compound  system  functional  remark  log10(θ) at adsorption-desorption equilibrium for the intact molecule, 250 °C, reactions ignored
amorphous HfO2 with 6.7 OH per nm²  HfCl4 adsorbed on a full inhibitor layer of p-toluidine (bound by toluidine + OH* → C7H8N* + H2O; 4.2 per nm²), 1.19 nm² cell, gas at 10 Pa  transition-state theory on r2SCAN+rVV10  not checked against measurements; one patch of a glass that a learned potential made; with estimated vibrations  -9.7